Calculated properties

GGA-PBEsol run on HgBe3S4 (No. 65) (remark: without LO-TO splitting) finished: highest-frequency Γ mode without LO–TO splitting = 456 cm-1
GGA-PBEsol run on CsH2As (No. 5) (remark: without LO-TO splitting) finished: highest-frequency Γ mode without LO–TO splitting = 1921 cm-1